Simulation summary

formation of Zn(CH2)(CH3) and CH4 from Zn(CH3)2 and CH3 via gas-phase abstraction
functional: ωB97X-D3(BJ)
Hirshfeld charge of Zn in the first product: 0.46 e
d(C–H) of the new bond in the second product: 1.10 Å
C-H Mayer BO (bond formed, product 2): 1.00
Hirshfeld charge of the carbon atom in the second product: -0.17 e